DFT results

[r²SCAN] InGaZnO₄ in the amorphous state, Ga atom (bonded to 3 O and 1 H; to 4 O without the defect; 1.71 Å from the defect) at an O vacancy holding one H (charge -1; as H on metal; the missing O was bonded to 1 Ga and 2 Zn; nearest metals Ga at 1.8 Å, Zn at 2.1 Å, In at 2.5 Å, Zn at 3.0 Å and Zn at 3.4 Å) (remark: such values missed their lab check; a learned potential made the glass; metals trap two of the electrons, and in HSE06 such forms are almost never as stable as charge +1; includes a lasting rearrangement of the glass): nuclear quadrupole coupling constant C_Q of ⁷¹Ga = -14.7 MHz, asymmetry parameter of the nuclear quadrupole interaction = 0.14